{"formula": "triclinic O8 Si1 Te2", "sg": "P-1", "case": "temperature: 300", "xc": "HSE06", "lattice thermal conductivity along the most conductive direction at 300 K from the Boltzmann transport equation with HSE06 [W/(m·K)]": 26.89, "isotopically pure mean κL at 300 K (HSE06, BTE) [W/(m·K)]": 22.65, "four-phonon scattering rate normalized to the total rate for heat-carrying phonons at 300 K (BTE at the HSE06 level) [%]": 4.3, "MFP below which phonons contribute 50% of κ_lat at 300 K (HSE06, BTE) [nm]": 95.5}
{"formula": "orthorhombic Ni1 Sc1 Zn1", "sg": "Cmcm", "case": "(011) surface, non-spin-polarized", "xc": "r²SCAN", "γ_surf [J/m2]": 1.55}